quartz-structured SiO₂(0001) covered by In(101) | r²SCAN+rVV10 with HSE06 band edges | n-type SBH: 1.89 eV
film of TiSi₂(010) [Fddd] on cubic InAs(110) | r²SCAN+rVV10 | minimum distance across the interface d_min: 2.47 Å | interface dipole: 0.146 eV